Calculated properties

Within r2SCAN, Cr5Rh [Cmmm] is found to have an ε2^inter(0.5 eV) of 47, an ε2^inter(0.75 eV) of 26, an ε2^inter(1 eV) of 31, an ε2^inter(1.25 eV) of 34, an ε2^inter(1.5 eV) of 32 and an ε2^inter(2 eV) of 23.

CoTiS2 (cobalt titanium sulfide) [Pnma, orthorhombic] was studied in r2SCAN, where its minimum Co–S interatomic distance equals 2.15 Å and its minimum Ti–S interatomic distance equals 2.39 Å.

LaCuP (lanthanum copper phosphide) [P-6m2, hexagonal] was studied in r2SCAN, where its formation energy per atom equals -1.11 eV per atom.

Within r2SCAN, the V-Al-Sn compound V4AlSn [Cmmm, orthorhombic] is found to have an average Bader charge of V of 0.21 e, an average Bader charge of Al of 0.04 e and an average Bader charge of Sn of -0.90 e.

Within r2SCAN+U, LiAc3Cr2O9 [C2] is found to have a calculated smallest direct gap of 0.98 eV and a calculated Eg^SOC of 0.94 eV.

AgCu2SbSe4 [I-42m, tetragonal] was studied in r2SCAN, where its wavelength of the reflectance dip equals 400 nm and its reflectance R(λ_dip) equals 30 %.

Ag2NiMnO4 (silver nickel manganese oxide) [P2/m, monoclinic] was studied in r2SCAN+U shifted to the HSE06 gap, where its refractive index at 589 nm for light polarized at 6° to a equals 3.05, its n (λ = 589 nm, E nearly ⊥ ab) equals 3.24 and its refractive index nb at 589 nm equals 3.46.

CaAg2MnBr6 (calcium silver manganese bromide) [R-3, rhombohedral] was studied in r2SCAN+U+rVV10 shifted to the HSE06 gap, where its ordinary-ray index of refraction at a wavelength of 589 nm equals 2.01 and its nc(589 nm) equals 1.99.